Task: estimate the DFT (PBEsol) result for ordered AlSb0.5As0.5 (P-4m2) (1 + 1 superlattice).
Answer: harmonic average of the effective mass of holes over crystal directions 0.183 m_0, shear modulus (VRH average) 33.17 GPa and isotropic Young's modulus in the Voigt–Reuss–Hill (VRH) scheme 84.37 GPa

Task: estimate the AM05 result for HfSnGeSiO8 (I-4) (1 + 1 superlattice) (remark: doubtful).
Answer: harmonic average of the effective mass of holes over crystal directions 1.270 m_0

Q: What does DFT (PBE) give for layered hexagonal AlN (P63/mmc)?
A: The harmonic average of the effective mass of holes over crystal directions is 0.518 m_0.

Task: estimate the DFT (PBEsol) result for In2GaP3 (P3m1).
Answer: harmonic average of the effective mass of holes over crystal directions 0.141 m_0

Q: What does DFT (PBEsol) give for GaInO3 (Cm)?
A: The harmonic average of the effective mass of holes over crystal directions is 1.880 m_0.

Task: estimate the DFT (PBE) result for SrTiO3 (P4mm) (remark: doubtful).
Answer: harmonic average of the effective mass of holes over crystal directions 1.225 m_0

Task: estimate the DFT (PBEsol) result for Zn2AlInP2S2 (R3m) (1 + 1 superlattice).
Answer: harmonic average of the effective mass of holes over crystal directions 0.291 m_0

Q: What does DFT (r2SCAN) give for ZnGeAsP (I212121) (1 + 1 superlattice)?
A: The harmonic average of the effective mass of holes over crystal directions is 0.161 m_0.

Task: estimate the DFT (r2SCAN) result for CsRbCu2S4 (Amm2) (3 + 3 superlattice) (remark: doubtful).
Answer: harmonic average of the effective mass of holes over crystal directions 2.506 m_0

Task: estimate the DFT (PBEsol) result for Li2SrTaNbO7 (I4mm) (1 + 1 superlattice).
Answer: harmonic average of the effective mass of holes over crystal directions 1.562 m_0

Task: estimate the GLLB-SC result for ZrSnS3Te (P2) (2 + 2 superlattice) (remark: doubtful).
Answer: harmonic average of the effective mass of holes over crystal directions 3.290 m_0

Q: What does PBEsol+D3(BJ) give for AlGaN2 (P-4m2) (2 + 2 superlattice)?
A: The harmonic average of the effective mass of holes over crystal directions is 0.547 m_0.

Q: What does GFN1-xTB (tight binding) give for MoWS3Se (P3m1) (1 + 1 superlattice) (remark: doubtful: it relaxed to a cell whose proportions differ from the given one's by over 8%)?
A: The harmonic average of the effective mass of holes over crystal directions is 0.776 m_0.

Q: What does DFT (PBEsol) give for Al2B2N2AsP (P3m1) (1 + 1 superlattice)?
A: The harmonic average of the effective mass of holes over crystal directions is 0.320 m_0.

Task: estimate the r2SCAN+D3(BJ) result for H2CaCdO2Cl2 (P3m1) (2 + 2 superlattice) (remark: doubtful).
Answer: harmonic average of the effective mass of holes over crystal directions 2.545 m_0

Q: What does DFT (PBE) give for K2TeCl6 (potassium hexachlorotellurate) (Fm-3m)?
A: The harmonic average of the effective mass of holes over crystal directions is 1.437 m_0.

Q: What does DFT (PBE) give for CsSnClI2 (P4/mmm)?
A: The harmonic average of the effective mass of holes over crystal directions is 0.063 m_0.

Task: estimate the rev-vdW-DF2 result for Mo2W2S4Se3Te (Pm) (1 + 1 superlattice).
Answer: harmonic average of the effective mass of holes over crystal directions 0.930 m_0

Task: estimate the DFT-LDA result for InAlAsP (Pmm2).
Answer: harmonic average of the effective mass of holes over crystal directions 0.137 m_0

Q: What does DFT (PBEsol) give for Al2Ga2P2AsSb (P-4) (2 + 2 superlattice)?
A: The harmonic average of the effective mass of holes over crystal directions is 0.197 m_0.

Task: estimate the DFT (PBE) result for ordered Mg0.5Cd0.5O (Cm) (remark: doubtful).
Answer: harmonic average of the effective mass of holes over crystal directions 0.765 m_0

Task: estimate the GLLB-SC result for GaAlAsP (Pm) (1 + 1 superlattice).
Answer: harmonic average of the effective mass of holes over crystal directions 0.293 m_0

Q: What does vdW-DF-cx give for Zn3Cd3S2Se2Te2 (Pm) (1 + 1 superlattice)?
A: The harmonic average of the effective mass of holes over crystal directions is 0.295 m_0.

Task: estimate the r2SCAN+D3(BJ) result for HfZrCl8 (P-1) (2 + 2 superlattice) (remark: doubtful).
Answer: harmonic average of the effective mass of holes over crystal directions 1.889 m_0